Calculated properties

1. TiN(100) (clean surface), bis(ethylcyclopentadienyl)ruthenium adsorbed on a full inhibitor layer of bis(dimethylamino)dimethylsilane (bound by SiMe2(NMe2)2 → SiC4H12N* + C2H6N*; 1.1 per nm²), less one molecule per cell,, 1.78 nm² cell: r2SCAN+rVV10 closest approach of the molecule's H to any surface Ti atom 2.40 angstrom, precursor Ru height above the top non-hydrogen atom of the undisturbed layer 1.8 angstrom, Q_Bader(adsorbate) -0.06 e